formula  symmetry  system  method  remark  net spin moment [μB per atom]
Ti2ZrMoTe8  No. 10  free-standing 2D crystal, 1L  rVV10  not the ground state  0.1
Mn4PdNi5  No. 47  -  WC  -  1.7
In2MnTi2S6  No. 12  -  mBEEF  -  0.5
CoAg3Cu2  No. 12  -  HSE06  -  0.3
TiGaO3  No. 161  -  rMS-RPBEl  -  0.2
(001) CrPd5Au6 surface  No. 71  d_slab = 17.9 Å  PBEsol  not the ground state  0.3
Mn2ZnC  R-3m  (11-20) surface, 5.6 Å film  HISS  -  1.7
Ti2WCo3AlGe2  No. 6  -  optB88-vdW  -  0.0
(0001) Fe3Ir surface  No. 166  d_slab = 4.3 Å  PBEsol  -  2.3
(100) Fe3Pt4Ni2 surface  No. 12  d_slab = 7.8 Å  HSE12s  -  1.5
(11-20) IrCo4Ag3 surface  No. 156  d_slab = 6.7 Å  PBEsol  -  0.9
Sr8RuIrO12  R-3  -  r2SCAN  -  0.1
(100) Mn2Hg5 surface  No. 127  d_slab = 14.6 Å  PBEsol  -  1.1
(110) Y2NiF8 surface  No. 12  d_slab = 16.5 Å  r2SCAN  -  0.2
NpP  No. 221  -  HSE06  -  1.9
CaCoMnGe2  I-4m2  -  PBEsol  -  0.5
(001) Cu4MnSe4 surface  No. 121  d_slab = 16.7 Å  PBEsol  -  0.3
(101) ordered W1.5Mo0.5Cr surface  No. 123  d_slab = 5.8 Å  HSE06  -  0.7
Mn2GeBr6  No. 12  free-standing 2D crystal, 1L  HSE06  -  1.1
TbIr2Si2  I4/mmm  -  r2SCAN  -  1.2
(110) ScFeAl2 surface  No. 123  d_slab = 6.2 Å  PBEsol  -  0.4
SrFeO6I  No. 149  -  r2SCAN  not the ground state; doubtful: two programs disagree under PBEsol  0.6
MnPdTe2  No. 160  free-standing 2D crystal, 3-layer  r²SCAN+rVV10  -  0.9
(110) CsCl-type USb surface  -  d_slab = 13.0 Å  PBEsol  -  1.4
ZrRu2Si2  -  (100) thin film, thickness t ≈ 8 Å (ordered-cell indices), Pd substitution at the outermost Ru sites  HSE06  -  0.1
CuTa2O6  No. 2  -  HSEsol  not the ground state  0.1
(110) Ti2CrIr surface  No. 225  d_slab = 6.4 Å  PBEsol  -  0.4
CoNiCu3  I4mm  -  PBEsol  -  0.4
CoPt7  No. 225  -  r2SCAN  -  0.6
Fe2GaB2  No. 65  -  r2SCAN  -  0.6
(010) Ca2Mn2P2N surface  No. 12  d_slab = 9.2 Å  PBEsol  -  0.2
MnPSe4  No. 12  -  rVV10  -  0.4